rev-vdW-DF2 predicts that the reaction HfI2* + H* → HfI* + HI* on Hf/N-terminated HfN(100) (remark: freeing the products takes more than this barrier; a reactant or product has no intact minimum) has a Hf-I distance in the transition state (breaking bond) of 4.79 Å, a I-H distance in the transition state (forming bond) of 1.76 Å, a magnitude of the transition state's imaginary frequency (rigid slab) of 55 cm-1, a net Bader charge on the adsorbate in the transition state of -0.31 e and a zero-point correction to the forward barrier of -0.05 eV.